Calculated properties

According to transition-state theory on ωB97M-V//r2SCAN+rVV10, Mo(CO)6 adsorbed on a full inhibitor layer of pivalic acid (bound by tBuCOOH + OH* → C5H9O2* + H2O; 2.8 per nm²) on amorphous SiO$_{2}$ film surface with an areal OH density of 4.1/nm² (surface cell area 1.45 nm², p = 10 Pa) (remark: not checked against measurements; one patch of a glass that a learned potential made; the slab has a lower form; with estimated vibrations) has a log10 θ$_{eq}$ of the intact molecule at 250 °C, neglecting reactions of -7.6.

At the transition-state theory on r2SCAN+rVV10 level, (cyclopentadienyl)tris(dimethylamido)hafnium adsorbed on a full inhibitor layer of aniline (bound by aniline → C6H6N* + ½ H2; 1.9 per nm²) on clean ruthenium (0001) surface (surface cell area 1.57 nm², p = 10 Pa) (remark: not checked against measurements; with estimated vibrations) shows a log10 θ$_{eq}$ of the intact molecule at 250 °C, neglecting reactions of -5.0.

At the transition-state theory on optB88-vdW//r2SCAN+rVV10 level, methoxo(methyl)bis(methylcyclopentadienyl)hafnium adsorbed on a full inhibitor layer of butylphosphonic acid (bound by BuPO3H2 + OH* → PC4H10O3* + H2O; 3.3 per nm²) on amorphous HfO$_{2}$ film surface with an areal OH density of 6.7/nm² (surface cell area 1.19 nm², p = 10 Pa) (remark: not checked against measurements; one patch of a glass that a learned potential made; with estimated vibrations) shows a log10 θ$_{eq}$ of the intact molecule at 250 °C, neglecting reactions of -4.4.

At the transition-state theory on optB88-vdW//r2SCAN+rVV10 level, MoO2Br2 adsorbed on a full inhibitor layer of acetylacetone (enol) (bound by Hacac → C5H7O2* + ½ H2; 3.4 per nm²), less one molecule per cell, on clean TiN(100) surface (surface cell area 1.78 nm², p = 10 Pa) (remark: not checked against measurements; the adsorbed precursor is ionized, so this holds only at about one per cell; with estimated vibrations) shows a log10 θ$_{eq}$ of the intact molecule at 400 °C, neglecting reactions of -5.6.

At the transition-state theory on r2SCAN+rVV10 level, WCl5 adsorbed on a full inhibitor layer of aniline (bound by aniline + OH* → C6H6N* + H2O; 4.5 per nm²) on amorphous Al2O3 with 7.2 OH per nm² (1.11 nm² cell, gas at 10 Pa) (remark: not checked against measurements; one patch of a glass that a learned potential made; the slab has a lower form; with estimated vibrations) shows a log10 θ$_{eq}$ of the intact molecule at 400 °C, neglecting reactions of -10.4.

At the transition-state theory on r2SCAN+rVV10 level, MoF6 adsorbed on a full inhibitor layer of aniline (bound by aniline → C6H6N* + ½ H2; 2.0 per nm²) on clean tungsten (110) surface (surface cell area 1.48 nm², p = 10 Pa) (remark: not checked against measurements; with estimated vibrations) shows a log10 θ$_{eq}$ of the intact molecule at 400 °C, neglecting reactions of 0.0.

At the transition-state theory on optB88-vdW//r2SCAN+rVV10 level, trichloro(cyclopentadienyl)hafnium adsorbed on a full inhibitor layer of acetic acid (bound by AcOH + NH2* → C2H3O2* + NH3; 4.3 per nm²), less one molecule per cell, on amorphous Si3N4 with 4.3 NH2 and 4.3 NH per nm² (1.16 nm² cell, gas at 10 Pa) (remark: not checked against measurements; one patch of a glass that a learned potential made; the slab has a lower form; with estimated vibrations) shows a log10 θ$_{eq}$ of the intact molecule at 250 °C, neglecting reactions of -1.1.